First-principles data

## Nd(OH)3 [P63/m]
r2SCAN meta-GGA results
remark: 4f moments left out
magnetization M: 0.00 μB/atom